{"formula": "MnZnF₄", "sg": "P2₁/c", "case": "(010) surface plane, film 7.2 angstroms in thickness", "xc": "LDA+U", "remark": "not the ground state", "EA [eV]": 4.88}
{"formula": "Ag₂HgGeS₃Se", "sg": "Cm", "case": "(010) surface plane, film 11.9 angstroms in thickness", "xc": "r2SCAN", "EA [eV]": 4.99}